SnCeO4 (P4/nmm), 2/2 superlattice by MACE-MPA-0 (machine-learned potential) → formation energy -2.56 eV per atom
Mo2SiP (Pmc21), 1/1 superlattice by PBEsol → volume 14.4 Å³ per atom